When Be diffusion within the Σ5 symmetric tilt grain boundary with (210) boundary plane and [001] tilt axis in fcc Rh is calculated with DFT (PBEsol) (remark: the same calculation in r2SCAN missed its lab check), the segregation energy from the energetically most favorable site in bulk rhodium (negative if exothermic) is -1.27 eV.